Simulation summary

tetragonal Zr3Ni4 intermetallic [No. 139] was studied in HSE06 hybrid DFT, where its heat of formation equals -0.29 eV per atom.

CsCuAs [C2/m] was studied in DFT (PBEsol), where its heat of formation equals -0.26 eV per atom.

hexagonal Ni2SnCuIn2 intermetallic [No. 187] was studied in DFT-LDA, where its heat of formation equals 0.37 eV per atom.

orthorhombic La2Co2PbGe3Si2 [No. 45] was studied in SOGGA11 (remark: doubtful: it includes the strain energy of another functional's geometry), where its heat of formation equals -0.63 eV per atom.

monoclinic Pd4InGa5 intermetallic [No. 8] was studied in r2SCAN meta-GGA (remark: doubtful: it includes the strain energy of another functional's geometry), where its heat of formation equals -0.56 eV per atom.

Within r2SCAN meta-GGA, orthorhombic VSi2C3 [No. 36] (ordered Cmc21 structure with 56% unlike-atom pairs) is found to have a heat of formation of -0.07 eV per atom.

monoclinic TiSnS2Se2 [No. 8] was studied in HSE06+D3(BJ), where its heat of formation equals -0.90 eV per atom.

rhombohedral Ge3SbO4F3 [No. 146] was studied in r2SCAN meta-GGA (remark: doubtful: it includes the strain energy of another functional's geometry), where its heat of formation equals -1.62 eV per atom.